Computed values

[PW91] fcc nickel monohydride(001) surface, 5.6 Å thin film (remark: doubtful): near-Fermi-level density of states (DOS, window half-width ≈ 0.2 eV) = 0.622 states/eV per atom
[LDA] rocksalt titanium monocarbide(001) surface (#225), 6.5 Å thin film: near-Fermi-level density of states (DOS, window half-width ≈ 0.2 eV) = 0.194 states/eV per atom
[r2SCAN] PdNi2(10-10) surface (#164), 9.1 Å thin film: near-Fermi-level density of states (DOS, window half-width ≈ 0.2 eV) = 0.966 states/eV per atom, DOS spin polarization near EF = -67.18 %, maximum local spin moment = 0.946 μB
[optB88-vdW] CdSnSb2 (P3m1), (11-20) surface, 6.9 Å film: near-Fermi-level density of states (DOS, window half-width ≈ 0.2 eV) = 0.464 states/eV per atom
[LDA] 1T-niobium(IV) selenide (#164), sheet, 2 monolayers: near-Fermi-level density of states (DOS, window half-width ≈ 0.2 eV) = 0.568 states/eV per atom
[LDA (VWN)] α′-Ag3In(111) surface, 9.8 Å thin film: near-Fermi-level density of states (DOS, window half-width ≈ 0.2 eV) = 0.416 states/eV per atom
[WC] Pt2AuAg(010) surface (#12), 8.4 Å thin film: near-Fermi-level density of states (DOS, window half-width ≈ 0.2 eV) = 0.762 states/eV per atom
[PBE] ordered NiGe0.5Si0.5(100) surface (#31), 10.2 Å thin film: near-Fermi-level density of states (DOS, window half-width ≈ 0.2 eV) = 0.392 states/eV per atom
[r2SCAN] TiTaRu4Al2(11-20) surface (#166), 8.6 Å thin film: near-Fermi-level density of states (DOS, window half-width ≈ 0.2 eV) = 0.451 states/eV per atom
[PBEsol] TiPtSi2, (010) film, about 11 Å thick (on the ordered crystal's own axes), with Al for the outermost Si: near-Fermi-level density of states (DOS, window half-width ≈ 0.2 eV) = 0.746 states/eV per atom
[AM05] Nb2W3 (C2/m), (110) surface, 12.8 Å film: near-Fermi-level density of states (DOS, window half-width ≈ 0.2 eV) = 0.656 states/eV per atom
[PBE] ordered Zr0.25Ti0.75N(010) surface (#12), 4.6 Å thin film: near-Fermi-level density of states (DOS, window half-width ≈ 0.2 eV) = 0.557 states/eV per atom